DFT results

Calculations on Ba2Mg3Si4 (space group C2/m, no. 12) (structure optimized with r2SCAN, axes chosen so that c > a > b) with LAK yield a ρλ product (constant mean free path, from the direction-averaged conductivity) of 110 ×10⁻¹⁶ Ω m².

With LAK, we obtain for CaPd5 (space group P6/mmm) (r2SCAN structure) a (ρ₀λ)_a, constant mean free path of 12.7 ×10⁻¹⁶ Ω m², a product of bulk resistivity and electron mean free path for current along c, with constant mean free path of 6.87 ×10⁻¹⁶ Ω m² and a ρλ product (constant mean free path, from the direction-averaged conductivity) of 9.90 ×10⁻¹⁶ Ω m².

With hybrid DFT (HSE06), we obtain for Pt5Ga3 (space group Cmmm, no. 65) (r²SCAN geometry, c < a < b setting) (remark: the lattice has imaginary phonons at 295 K in one or more functionals) a (ρ₀λ)_a, constant mean free path of 10.1 ×10⁻¹⁶ Ω m², a ρ₀λ product along b (constant mean free path approximation) of 29.7 ×10⁻¹⁶ Ω m², a product of bulk resistivity and electron mean free path for current along c, with constant mean free path of 13.7 ×10⁻¹⁶ Ω m² and a ρλ product (constant mean free path, from the direction-averaged conductivity) of 14.6 ×10⁻¹⁶ Ω m².

Calculations on body-centered cubic tantalum (structure optimized with r2SCAN) with DFT (r2SCAN) yield a ρ₀λ figure of merit in the constant-mean-free-path approximation of 4.33 ×10⁻¹⁶ Ω m².

Calculations on skutterudite-type NiSb3 (structure optimized with r2SCAN) with hybrid DFT (HSE06) yield a ρ₀λ figure of merit in the constant-mean-free-path approximation of 17.3 ×10⁻¹⁶ Ω m².

With hybrid DFT (HSE06), we obtain for L21 Ni2ZrAl (structure optimized with r2SCAN) (remark: the lattice has imaginary phonons at 295 K in one or more functionals) a ρ₀λ figure of merit in the constant-mean-free-path approximation of 9.97 ×10⁻¹⁶ Ω m².

Calculations on BaCu2P4 (space group Fddd, no. 70) (relaxed using the r2SCAN functional, a the shortest axis and c the longest) with DFT (r2SCAN) yield a (ρ₀λ)_a, constant mean free path of 106 ×10⁻¹⁶ Ω m², a ρ₀λ product along b (constant mean free path approximation) of 90.3 ×10⁻¹⁶ Ω m², a product of bulk resistivity and electron mean free path for current along c, with constant mean free path of 98.2 ×10⁻¹⁶ Ω m² and a ρλ product (constant mean free path, from the direction-averaged conductivity) of 97.6 ×10⁻¹⁶ Ω m².

With r2SCAN+SOC, we obtain for Mg3Hg (space group P63/mmc) (r2SCAN structure) a (ρ₀λ)_a, constant mean free path of 19.5 ×10⁻¹⁶ Ω m², a product of bulk resistivity and electron mean free path for current along c, with constant mean free path of 25.6 ×10⁻¹⁶ Ω m² and a ρλ product (constant mean free path, from the direction-averaged conductivity) of 21.2 ×10⁻¹⁶ Ω m².

With LAK, we obtain for C49 hafnium digermanide (r²SCAN geometry, c < a < b setting) a (ρ₀λ)_a, constant mean free path of 18.5 ×10⁻¹⁶ Ω m², a ρ₀λ product along b (constant mean free path approximation) of 44.4 ×10⁻¹⁶ Ω m², a product of bulk resistivity and electron mean free path for current along c, with constant mean free path of 15.8 ×10⁻¹⁶ Ω m² and a ρλ product (constant mean free path, from the direction-averaged conductivity) of 21.5 ×10⁻¹⁶ Ω m².

With LAK, we obtain for Pt3Ga (space group I4/mcm, no. 140) (structure optimized with r2SCAN) (remark: the lattice has imaginary phonons at 295 K in one or more functionals) a (ρ₀λ)_a, constant mean free path of 12.1 ×10⁻¹⁶ Ω m², a product of bulk resistivity and electron mean free path for current along c, with constant mean free path of 15.3 ×10⁻¹⁶ Ω m² and a ρλ product (constant mean free path, from the direction-averaged conductivity) of 13.0 ×10⁻¹⁶ Ω m².

Calculations on Zr2Rh (space group I4/mcm) (r2SCAN structure) with LAK (remark: the lattice has imaginary phonons at 295 K in one or more functionals) yield a (ρ₀λ)_a, constant mean free path of 10.1 ×10⁻¹⁶ Ω m², a product of bulk resistivity and electron mean free path for current along c, with constant mean free path of 13.2 ×10⁻¹⁶ Ω m² and a ρλ product (constant mean free path, from the direction-averaged conductivity) of 10.9 ×10⁻¹⁶ Ω m².

Calculations on Mo2CoB2 (space group Immm, no. 71) with TASK (remark: not checked against measurements) yield a (ρ₀λ)_a, constant mean free path of 10.2 ×10⁻¹⁶ Ω m², a ρ₀λ product along b (constant mean free path approximation) of 8.79 ×10⁻¹⁶ Ω m², a product of bulk resistivity and electron mean free path for current along c, with constant mean free path of 13.8 ×10⁻¹⁶ Ω m² and a directionally averaged resistivity–mean free path product, constant-λ approximation of 10.5 ×10⁻¹⁶ Ω m².

With DFT (r2SCAN), we obtain for L12 ScPd3 (space group Pm-3m, no. 221) (structure optimized with r2SCAN) a ρ₀λ figure of merit in the constant-mean-free-path approximation of 12.0 ×10⁻¹⁶ Ω m².

With LAK, we obtain for ditantalum silicide (space group I4/mcm, no. 140) (structure optimized with r2SCAN) a (ρ₀λ)_a, constant mean free path of 17.8 ×10⁻¹⁶ Ω m², a product of bulk resistivity and electron mean free path for current along c, with constant mean free path of 13.5 ×10⁻¹⁶ Ω m² and a ρλ product (constant mean free path, from the direction-averaged conductivity) of 16.1 ×10⁻¹⁶ Ω m².

Calculations on CaZn11 (space group I41/amd, no. 141) (structure optimized with r2SCAN) with LAK yield a (ρ₀λ)_a, constant mean free path of 22.0 ×10⁻¹⁶ Ω m², a product of bulk resistivity and electron mean free path for current along c, with constant mean free path of 26.8 ×10⁻¹⁶ Ω m² and a ρλ product (constant mean free path, from the direction-averaged conductivity) of 23.4 ×10⁻¹⁶ Ω m².

With LAK, we obtain for Lu3Cu4Si4 (space group Immm, no. 71) (relaxed using the r2SCAN functional, a the shortest axis and c the longest) a (ρ₀λ)_a, constant mean free path of 19.9 ×10⁻¹⁶ Ω m², a ρ₀λ product along b (constant mean free path approximation) of 29.0 ×10⁻¹⁶ Ω m², a product of bulk resistivity and electron mean free path for current along c, with constant mean free path of 45.8 ×10⁻¹⁶ Ω m² and a ρλ product (constant mean free path, from the direction-averaged conductivity) of 28.1 ×10⁻¹⁶ Ω m².